{"formula": "prereaction complex for the ligand exchange GaHF2(g) + AlH3(g) → GaH2F(g) + AlH2F(g)", "case": "singlet", "xc": "ωB97X-D3(BJ)", "Ga-F distance (bond that the reaction breaks) [Å]": 1.75, "Ga-F Mayer bond order (bond that the reaction breaks)": 1.01, "Al-H distance (bond that the reaction breaks) [Å]": 1.78, "Al-H Mayer bond order (bond that the reaction breaks)": 0.46, "Ga-H distance (bond that the reaction forms) [Å]": 1.71, "Ga-H Mayer bond order (bond that the reaction forms)": 0.47}
{"formula": "GaF2I + HI → GaFI2 + HF (gas-phase protonolysis)", "xc": "ωB97X-D3(BJ)", "Ga-F distance (reacting bond in the first reactant) [Å]": 1.74, "Ga-F Mayer bond order (reacting bond in the first reactant)": 1.03, "Hirshfeld charge on the Ga in the first reactant [e]": 0.63, "H-I distance (reacting bond in the second reactant) [Å]": 1.61, "H-I Mayer bond order (reacting bond in the second reactant)": 0.99}